Computed values

r2SCAN with semicore states gives a Ga atom (bonded to 5 O at 1.88 to 2.11 Å) in amorphous InGaO_x (In/Ga = 1/5) (defect-free, melt-quenched sample 4) (remark: such values missed their lab check; a learned potential made the glass) a quadrupole interaction constant C_Q of the ⁷¹Ga nucleus of -12.3 MHz.